DFT results

pseudomorphic Al<sub>0.25</sub>Ga<sub>0.75</sub>N/GaN(0001), Al atom (bonded to 3 N at 1.85 to 1.86 Å; 2.0 Å from the defect's centre; 6.1 Å into the Al0.25Ga0.75N from the interface at the N face (000-1) of GaN) at an N vacancy (charge +1; 6.1 Å into the Al0.25Ga0.75N from the interface at the Ga face (0001) of GaN) in a stack
functional: HSE06
remark: one small model of the interface; the alloy is an ordered stand-in
intrinsic-atomic-orbital (IAO) charge of Al (ground state): 0.99 e

HfZrO<sub>4</sub> (Pc), Si<sub>Hf</sub>-N<sub>O</sub> pair, polar orthorhombic phase, Hf and Zr in alternate (001) planes, charge +3, on the O site with 2 Hf at 2.04 to 2.13 Å and 1 Zr at 2.17 Å, atom: O with 1 N at 1.47 Å, 1 Hf at 2.12 Å and 1 Zr at 2.35 Å, 1.5 Å from the defect
functional: r²SCAN
Bader charge of O (ground state): -0.90 e
change in the Bader charge of O (from the perfect crystal): 0.42 e

solution-phase oxidation of the Si-Si linkage of SiH(OSiH<sub>3</sub>)(SiH<sub>3</sub>)-SiH<sub>3</sub> (a molecular cluster representing silicon's native oxide) by H<sub>2</sub>O<sub>2</sub> together with HCl in water, 3 further explicit waters, etchant at 1 mol/L, its parts already together, one-step oxidation
functional: r2SCAN-D4/SMD//B3LYP-D4
remark: this method missed its lab check; the change with temperature is unreliable
log10 of the Eyring rate per bond in s⁻¹ (80 °C, 1 mol/L of preassociated etchant): -0.6

(0001) face of beta-Si<sub>3</sub>N<sub>4</sub> carrying 6.0 NH<sub>2</sub> sites and 6.0 NH sites per nm², band of the antisymmetric N-H stretch of weakly hydrogen-bonded NH2 bonded to Si (one mode per cell) at the reacting site before the step N-H* + B2H6 → N-B2H5* + H2, 1.5 nm² cell
functional: rev-vdW-DF2
remark: such values missed their lab check in r2SCAN+rVV10
harmonic wavenumber: 3492 cm-1

amorphous-phase HfSiO<sub>4</sub>, reaction Si-O + H2S → Si-SH + H-O of one molecule with one Si-O bond, at one 1.63 Å bond picked for a low transition state, with the attacked Si bonded to 4 O, and the leaving O to 1 Si and 1 Hf at an angle of 121° to the bond
functional: r2SCAN+rVV10
remark: barely checked against measurements; a learned potential made the glass; other bonds change too; probably about 0.2 eV too low, to judge by coupled cluster on molecules; the search is unsure in glasses with a metal; the highest of 2 saddles
transition-state energy (relative to the free gas and the empty glass): 0.96 eV

(0001) surface of GaN with an Cl : top-Ga ratio of 3 : 4, top Ga atom (originally bonded to 3 N and 2 Cl) carrying 1 OCH3 (the surface has 1 Cl fewer), 1.05 nm² cell
functional: r2SCAN+rVV10
remark: the polar slab has an unscreened field
Bader charge of the Ga atom: 1.74 e
total Bader charge of the ligands: -0.63 e
outward displacement of the Ga atom: -0.03 Å
length of the Ga atom's shortest bond to the surface: 1.94 Å
number of the Ga atom's remaining bonds to the surface: 3

amorphous Ga-Zn oxide (Ga:Zn = 2:1), Zn atom (bonded to 4 O; 3.34 Å from the defect) at interstitial H (charge -1; as H on metal; nearest metals Zn at 1.6 Å, Ga at 1.8 Å, Ga at 2.9 Å, Zn at 3.1 Å and Zn at 3.2 Å)
functional: LAK on r2SCAN geometries
remark: such values missed their lab check; a learned potential made the glass; usually not the lowest form at this charge
quadrupole coupling C_Q of ⁶⁷Zn: -29.7 MHz

hydroxylated α-cristobalite SiO<sub>2</sub>(101) (single silanols, 4.9 OH/nm²), Cl atom (in C6H18BiClSbSi2; bonded to Bi; accepting an H bond from O) of the adsorbed product of the step O-BiCl2* + Sb(SiMe3)3 → O-BiCl(Sb(SiMe3)2)* + SiMe3Cl (earlier: BiCl3 binds at O-H and loses Cl as HCl), coverage 0.61 per nm²
functional: r2SCAN ΔSCF on r2SCAN+rVV10 geometries
remark: not checked against measurements; the product may have lower forms; less sure, as electrons probably drifted into a level that the hole pulls down
core-level Cl 2p3/2 binding-energy shift (relative to Cl bonded to Bi in gaseous BiCl3): -1.39 eV
final-state (screening) part of the Cl 2p3/2 shift (relative to Cl bonded to Bi in gaseous BiCl3): -0.89 eV